First-principles data

According to TASK on r²SCAN geometries, Hf_Zn-doped MgZnO₂ (Pmc21) at 12.5% site fraction, 2.6×10²¹ Hf/cm³ (periodically doped ordered alloy, neutral impurities, r2SCAN cell parameters from before doping, excluding SOC) (remark: not checked against measurements; the host is distorted throughout the cell) has a band velocity relative to the undoped band's (corrected for the array's band folding, conduction band, at the level that one electron per dopant would reach) of 0.70, a spectral weight kept by the unfolded band (conduction band, at the level that one electron per dopant would reach) of 64 %, a share of the band on Hf (conduction band, at the level that one electron per dopant would reach) of 3.8 % and a share of the band on the replaced atom before doping (conduction band, at the level that one electron per dopant would reach) of 4.3 %. According to r²SCAN, rutile GeO2 (P42/mnm) with Ta on 6.25% of the Ge sites (2.2×10²¹ cm⁻³) (periodic array of neutral dopants, at the undoped r2SCAN lattice, no spin-orbit coupling) (remark: not checked against measurements; dopant states pin the Fermi level, so the carrier count is an estimate) has a band velocity relative to the undoped band's (corrected for the array's band folding, conduction band, at the level that one electron per dopant would reach) of 0.98, a spectral weight kept by the unfolded band (conduction band, at the level that one electron per dopant would reach) of 90 %, a share of the band on Ta (conduction band, at the level that one electron per dopant would reach) of 2.0 % and a share of the band on the replaced atom before doping (conduction band, at the level that one electron per dopant would reach) of 3.3 %.